Simulation summary

InTe (R3m) by r2SCAN, averaged at 300 K → avg. mh* 0.306 m_0 [experiment: InTe (tetragonal, I4/mcm): hole mass 0.26 m_e]